Calculated properties

- amorphous InGaZnO$_4$ quenched at 270 K/ps, Ga atom (with a share of the trapped electrons; neighbours O at 1.86, 1.95 and 1.98 Å; nearest metal Ga at 2.45 Å; 1.48 Å from the defect) at an O vacancy (charge 0; the missing O was bonded to 1 In and 2 Ga; nearest metals Ga at 1.4 Å, Ga at 1.5 Å, In at 2.3 Å, In at 3.3 Å and In at 3.7 Å): r²SCAN (remark: a learned potential made the glass; includes a lasting rearrangement of the glass) Δn$_s$ in the atomic sphere relative to the same atom without the defect 0.11
- O_i at the asymmetric 70° GB (10 -6 -4 1)/(8 -6 -2 -9), hcp Ru, 137 sites prescreened with a machine-learned potential, this one at rank 71 from the most stable, 0.99 solute atoms per square nanometre: r²SCAN smallest distance between an oxygen atom and any ruthenium atom 2.05 Å, net Bader charge of the O solute atom -0.98 e, Voronoi volume of the O solute 10.9 Å^3